DFT results

According to r²SCAN+rVV10, SnO2(110) (rutile), originally bare, carrying 14.0 adsorbed H per nm² (lateral cell area of 1.29 nm²) (remark: a rebuilt layer, which a real surface needn't reach; electrons probably enter the slab's conduction band, so it's sensitive to the cell and method; from a provisional projection; sensitive to the slab's thickness) has a mean ICOHP of the intact back bonds to Sn before the modification (surface O bonded to 1 H of the added atoms) of -5.48 eV and a mean ICOHP of the intact back bonds to Sn after the modification (surface O bonded to 1 H of the added atoms) of -3.58 eV.